Simulation summary

[r²SCAN+SOC] (100)-oriented tetragonal SrZn₂GeSi surface (I4mm, No. 107), 4.3 Å film: density of states within about 0.2 eV of the Fermi level = 0.315 states/eV per atom
[HSE06] (001)-oriented orthorhombic LaNiAu₂ surface (Cmcm, No. 63), 7.5 Å film: density of states within about 0.2 eV of the Fermi level = 0.469 states/eV per atom
[BLYP] (10-10)-oriented hexagonal Sc₃Pd₂Al₃Si surface (P-62m, No. 189), 18.4 Å film: density of states within about 0.2 eV of the Fermi level = 0.522 states/eV per atom
[r²SCAN-L] (100)-oriented orthorhombic ZrAgAl surface (Cmcm, No. 63), 9.3 Å film: density of states within about 0.2 eV of the Fermi level = 0.545 states/eV per atom
[HISS] (101)-oriented tetragonal PdAuIn₄ surface (P4/mmm, No. 123), 3.7 Å film (remark: doubtful): density of states within about 0.2 eV of the Fermi level = 0.421 states/eV per atom
[PBEsol] (100)-oriented tetragonal VMn₂Al₅ surface (I4/mmm, No. 139), 3.8 Å film (remark: doubtful): density of states within about 0.2 eV of the Fermi level = 0.794 states/eV per atom, spin polarisation near the Fermi level = 18.92 %, largest spin moment on one atom = 2.830 μB
[r²SCAN] W3MoN4 (Pmn21), (110) surface, 8.1 Å film: density of states within about 0.2 eV of the Fermi level = 0.636 states/eV per atom
[r²SCAN] Nb4WMo5 (P4/mmm), (110) surface, 4.5 Å film (remark: doubtful): density of states within about 0.2 eV of the Fermi level = 1.409 states/eV per atom
[LDA] orthorhombic Ru₃Ir (Imm2, No. 44): density of states within about 0.2 eV of the Fermi level = 0.817 states/eV per atom, mean Fermi velocity = 5.798 10⁵ m/s
[r²SCAN] (100)-oriented tetragonal SrPtAgGa₂ surface (P4/nmm, No. 129), 6.6 Å film (remark: doubtful): density of states within about 0.2 eV of the Fermi level = 0.446 states/eV per atom
[r²SCAN+SOC] (100)-oriented tetragonal Sc₂Cu₂Sn surface (P4/mbm, No. 127), 10.6 Å film (remark: doubtful): density of states within about 0.2 eV of the Fermi level = 0.716 states/eV per atom
[PBEsol] (001)-oriented tetragonal Pd₂Ni surface (I4/mmm, No. 139), 16.3 Å film: density of states within about 0.2 eV of the Fermi level = 1.486 states/eV per atom, spin polarisation near the Fermi level = -68.76 %, largest spin moment on one atom = 0.911 μB
[PBEsol] (11-20)-oriented hexagonal Ba₄Rh₂AuZn surface (P-6m2, No. 187), 9.0 Å film: density of states within about 0.2 eV of the Fermi level = 0.658 states/eV per atom
[r²SCAN] V₂Mo, (110) film, about 11 Å thick: density of states within about 0.2 eV of the Fermi level = 0.996 states/eV per atom
[r²SCAN+SOC] tetragonal HfZrCN (I-4m2, No. 119): density of states within about 0.2 eV of the Fermi level = 0.220 states/eV per atom
[BLYP] tetragonal CoNi₄ (I4/m, No. 87): density of states within about 0.2 eV of the Fermi level = 1.329 states/eV per atom, spin polarisation near the Fermi level = -75.49 %, largest spin moment on one atom = 1.676 μB